compound & symmetry & method & permittivity at 633 nm (ε1) & permittivity at 633 nm (ε2) \\
\hline
Ca$_{2}$Ni$_{4}$AsP$_{3}$ & P$\bar{4}$m2 & DFT-r2SCAN & -5.1 & 10 \\
Ca$_{3}$Ga$_{2}$Ge$_{2}$ & Immm & DFT-r2SCAN & 13 & 12 \\
VCoRuAl & F$\bar{4}$3m & DFT-r2SCAN & 30 & 26 \\
Mg$_{6}$CuGa & I4/mmm & DFT-r2SCAN & -33 & 16 \\
BaAu$_{2}$ZnIn & I$\bar{4}$m2 & DFT-r2SCAN & -9.6 & 18 \\
Sr3LaMg8 & R3m & DFT-r2SCAN & -13 & 8.8 \\
Ba$_{2}$Zn$_{5}$Si & Cmcm & DFT-r2SCAN & -10 & 20 \\
Ni$_{5}$SiTe$_{2}$ & I4/mmm & r2SCAN+rVV10 & -6.4 & 25 \\
L21 YPd$_{2}$In & - & DFT-r2SCAN & -6.6 & 4.6 \\
Co$_{2}$TiGa & P4/mmm & DFT-r2SCAN & 22 & 23 \\
Mn$_{2}$Pd$_{3}$Pt & Cmmm & DFT-r2SCAN & 1.0 & 28 \\
MgNi$_{2}$Sn$_{2}$ & Pmmn & DFT-r2SCAN & -3.2 & 17 \\
Ti$_{3}$Pt$_{3}$Al$_{2}$ & P6$_{3}$/mcm & DFT-r2SCAN & -1.3 & 24 \\
CuAg5Ga4 & C2/m & DFT-r2SCAN & -22 & 23 \\
CaAu$_{10}$Bi & Pmmm & DFT-r2SCAN & -11 & 14 \\
SrPd$_{4}$Te$_{2}$ & P4$_{2}$/mnm & DFT-r2SCAN & 1.9 & 17 \\
MgAg$_{2}$Al & P4/mmm & DFT-r2SCAN & -13 & 31 \\
HfTiN & Pmn2$_{1}$ & DFT-r2SCAN & 5.4 & 17 \\
La$_{3}$Mg$_{3}$Ru$_{2}$ & C2/m & DFT-r2SCAN & -1.4 & 20 \\
Hf6Ni2S & C2/m & DFT-r2SCAN & 2.0 & 18 \\
Pd$_{2}$Pt$_{4}$Au & C2/m & DFT-r2SCAN & -22 & 20 \\
CsCl-type LaCd & Pm$\bar{3}$m & DFT-r2SCAN & -4.4 & 18 \\
Ba$_{2}$AgIn$_{2}$ & C2/m & DFT-r2SCAN & -1.7 & 13 \\
GdThPd$_{2}$ & Amm2 & DFT-r2SCAN & -0.42 & 16 \\
Y3Co2Ni & P4/mmm & DFT-r2SCAN & 2.7 & 17 \\
Sr2PdZnN & P21/m & DFT-r2SCAN & 6.5 & 8.9 \\
Ba$_{2}$Pt$_{4}$Ga$_{3}$Sn & P$\bar{4}$m2 & DFT-r2SCAN & -11 & 16 \\
CaLaC$_{4}$ & C2/m & DFT-r2SCAN & -0.75 & 0.55 \\
FeNi$_{5}$Al$_{4}$ & P4/mmm & DFT-r2SCAN & -1.4 & 10 \\
Pd$_{4}$BiAs$_{2}$ & P4$_{2}$/mnm & DFT-r2SCAN & -6.3 & 23 \\
Sr$_{3}$Pd$_{4}$Zn$_{2}$ & C2/m & DFT-r2SCAN & -2.1 & 15 \\
TaNbNiP & P2$_{1}$/m & DFT-r2SCAN & 5.3 & 24 \\